{"compound": "methylated a-SiO2 (SiOCH model) with 2.8 Si-CH3 and 1.4 OH per nm²", "system": "diethyl sulfide adsorbed, 1.45 nm² cell", "method": "ωB97M-V//r2SCAN+rVV10", "remark": "not checked against measurements; one patch of a glass that a learned potential made; the slab may have a lower form", "molecular ΔE_ads (negative for binding) [eV]": -0.75}
{"compound": "amorphous Al2O3 with 7.2 OH per nm²", "system": "methylsilane adsorbed, 1.11 nm² cell", "method": "ωB97M-V//r2SCAN+rVV10", "remark": "not checked against measurements; includes a surface proton's move; one patch of a glass that a learned potential made; the slab has a lower form", "molecular ΔE_ads (negative for binding) [eV]": -0.61}
{"compound": "amorphous HfO2 film surface with an areal OH density of 6.7/nm²", "system": "MoCl5 adsorbed on a full inhibitor layer of (dimethylamino)trimethylsilane (bound by SiMe3(NMe2) + H* → SiC3H9* + C2H7N; 2.5 per nm²), 1.19 nm² cell", "method": "r2SCAN+rVV10", "remark": "not checked against measurements; one patch of a glass that a learned potential made", "molecular ΔE_ads (negative for binding) [eV]": -0.74}
{"compound": "bare Mo(110)", "system": "MoOCl4 adsorbed on a full inhibitor layer of butanal (bound by butanal → C4H7O* + ½ H2; 5.9 per nm²), 1.54 nm² cell", "method": "optB88-vdW//r2SCAN+rVV10", "remark": "not checked against measurements; the adsorbed precursor is ionized, so this holds only at about one per cell", "molecular ΔE_ads (negative for binding) [eV]": -1.91}
{"compound": "bare W(110)", "system": "MoF6 adsorbed on a full inhibitor layer of acetylacetone (enol) (bound by Hacac → C5H7O2* + ½ H2; 2.7 per nm²), less one molecule per cell,, 1.48 nm² cell", "method": "optB88-vdW//r2SCAN+rVV10", "remark": "not checked against measurements", "molecular ΔE_ads (negative for binding) [eV]": -3.42}
{"compound": "a-Si3N4 surface bearing 4.3 NH2 groups and 4.3 NH groups per nm²", "system": "Mo(CO)6 adsorbed on a full inhibitor layer of 1,2,4-triazole (bound by triazole + NH2* → C2H2N3* + NH3; 3.4 per nm²), 1.16 nm² cell", "method": "r2SCAN+rVV10", "remark": "not checked against measurements; one patch of a glass that a learned potential made; the slab has a lower form", "molecular ΔE_ads (negative for binding) [eV]": -0.66}
{"compound": "ruthenium (0001) surface with an ordered (2×2) oxygen adlayer in hcp hollows at 1/4 monolayer coverage", "system": "tricarbonyl(trimethylenemethane)ruthenium adsorbed, 1.01 nm² cell", "method": "rev-vdW-DF2//r2SCAN+rVV10", "remark": "not checked against measurements", "molecular ΔE_ads (negative for binding) [eV]": -2.79}
{"compound": "bare TiN(100)", "system": "bis(ethylbenzene)molybdenum adsorbed on a full inhibitor layer of acetic acid (bound by AcOH → C2H3O2* + ½ H2; 5.6 per nm²), less one molecule per cell,, 1.78 nm² cell", "method": "r2SCAN+rVV10", "remark": "not checked against measurements", "molecular ΔE_ads (negative for binding) [eV]": -1.07}